Task: estimate the r2SCAN+rVV10 result for monoclinic Ba2 Sb4 Sr3 [#14].
Answer: shortest Sb–Sb distance 2.90 Å, minimum strontium–antimony bond distance d_min 3.24 Å and minimum barium–antimony bond distance d_min 3.44 Å